r²SCAN gives Y2MnCo2 (space group Immm) (remark: doubtful) a volume of 18.8 Å³ per atom.